First-principles data

compound; space group; system; functional; directionally averaged tensile surface stress [N/m]
1:2 ordered perovskite Ba3MgTa2O9(01-12) slab; -; half a plane of O termination above BaTaO; r2SCAN; 0.8
Sc3Hf2Si4; P41212; (100) surface, ending in 2 Si over Sc; r2SCAN; 1.6